{"compound": "indium impurity at the (11-22)[1-100] symmetric tilt boundary in hexagonal close-packed ruthenium", "system": "solute concentration at the boundary of 1 atom/0.95 nm²", "method": "r2SCAN", "remark": "this method missed its lab check", "segregation energy from a substitutional site in bulk Ru (negative if bound) (most stable site) [eV]": -0.59}